Calculations on Pb2Dy2O7 [Fd-3m, cubic] with HSE06 with spin-orbit coupling where it matters, at 300 K (remark: without spin-orbit coupling) yield a HSE06 density-of-states hole mass m_dh of 5.55 m_e.

With strained cells' stresses (r2SCAN), we obtain for Th3As4 [I-43d] (temperature: 600, bands: hse06, carriers: holes, doping: 19) a longitudinal elastic constant supplied to AMSET of 175 GPa.

With DFT (r2SCAN), we obtain for LaPtGe2 [Immm] a G of 61 GPa and an elastic modulus (E) of 155 GPa.

With r2SCAN, for the best-conducting or the mean polarisation, we obtain for Ta4Be2C5 [P-3m1, trigonal] (wavelength: 633, thickness: 10) (remark: above a zero of ε1 at 2.61 eV that is too damped to count) a ħω_p of the lowest plasmon (most conductive polarisation or polarisation average) of 23.72 eV.

Calculations on the Ca_Bi defect in Bi2SeS2 [R-3m, rhombohedral] with r2SCAN+rVV10, against HSE06's band edges yield a donor level below the CBM of 1.10 eV, an acceptor ionisation energy (E_A − E_V) of 0.24 eV and a deepest defect transition level, from the nearer of the VBM and CBM of 0.24 eV.

With Boltzmann equation in r2SCAN, we obtain for MnGe3O8 [Cmmm] (temperature: 300) (remark: without scattering by spins) an average κ_L (r2SCAN, 300 K) of 40.1 W/(m K), a smallest principal value of the lattice thermal conductivity tensor at 300 K from the Boltzmann transport equation with r²SCAN of 32.32 W/(m K) and a highest-to-lowest directional ratio of lattice thermal conductivity κ_l at 300 K obtained by solving the BTE with r2SCAN force constants of 1.60.

Calculations on CaAlTiN3 (110) [Cc, monoclinic] with DFT-PBEsol (remark: may be polar) yield a surface energy σ of 1.60 J m⁻².

Calculations on CdTeSe [P213] with DFT (r2SCAN) yield a bulk modulus of 49 GPa.